Task: estimate the PBEsol on HSE06 geometries result for Fe substituting for Ga adjacent to a Ga vacancy defect in wurtzite gallium mononitride in P6<sub>3</sub>mc (charge -3, spin 5/2, about C1 symmetry, nucleus: Ga with 4 N at 1.85 to 1.99 Å, 3.14 Å from the atom with the most spin) (remark: the isotropic part lacks core polarization).
Answer: isotropic ⁶⁹Ga hyperfine coupling a 28.1 MHz and axial ⁶⁹Ga hyperfine coupling b (A∥ = a + 2b) 1.88 MHz

Task: estimate the r2SCAN on HSE06 geometries result for C substituting for O adjacent to C substituting for O in β-gallium sesquioxide (charge -1, spin 1/2, on the O site with 3 Ga at a mean 1.87 Å and the O site with 3 Ga at a mean 1.87 Å, about C2h symmetry, nucleus: Ga with 5 O at 1.96 to 2.25 Å and 1 C at 1.99 Å, 1.99 Å from the atom with the most spin, mean of 2 alike) (remark: the isotropic part lacks core polarization; in a test radical the isotropic part was over 25% off the all-electron value).
Answer: isotropic ⁶⁹Ga hyperfine coupling a -91.7 MHz and axial ⁶⁹Ga hyperfine coupling b (A∥ = a + 2b) 1.66 MHz

Task: estimate the HSE result for interstitial O in indium gallium zinc oxide (InGaZnO<sub>4</sub>) in P2/m (Ga and Zn ordered in rows, charge -1, spin 1/2, about Cs symmetry, nucleus: Ga with 5 O at 1.90 to 1.94 Å, 1.92 Å from the atom with the most spin) (remark: this charge is never the stable one; the state is in doubt; the isotropic part lacks core polarization).
Answer: isotropic ⁶⁹Ga hyperfine coupling a -49.2 MHz and axial ⁶⁹Ga hyperfine coupling b (A∥ = a + 2b) 1.30 MHz